Calculated properties

compound & case & method & remark & result \\
\hline
the reaction HI* → H* + I* on Mo(321) & - & optB88-vdW//rev-vdW-DF2 & not checked against measurements & ΔE$_{r}$ (each adsorbed species calculated separately) -2.47 eV \\
reaction Ru(C6H6)(chd)* + O* → Ru(cyclo[CH2CHCHCHCHCH])(C6H6)* + OH* on Ru(10-15) & chd: 1,3-cyclohexadiene & r²SCAN+rVV10//rev-vdW-DF2 & this method puts whole depositions too far uphill & ΔE$_{r}$ (each adsorbed species calculated separately) -1.71 eV \\
a-SiO$_{2}$ (4.1 OH/nm²) & reaction WF6 → WF5* + F* (opening one of the surface's Si-O bonds), 1.45 nm² cell & HSE06-D3(BJ)//r²SCAN+rVV10 & not checked against measurements; one patch of a glass that a learned potential made; the slab has a lower form & adsorbed-product state energy with respect to the isolated reactants -1.06 eV \\
IrCl(CO)$_{3}$(a) + Si(CH$_{3}$)$_{3}$(a) → Ir(CO)$_{3}$(a) + SiCl(CH$_{3}$)$_{3}$(a) on an Ir(111) surface & - & rev-vdW-DF2 & this method puts whole depositions too far uphill & ΔE$_{r}$ (each adsorbed species calculated separately) 0.52 eV \\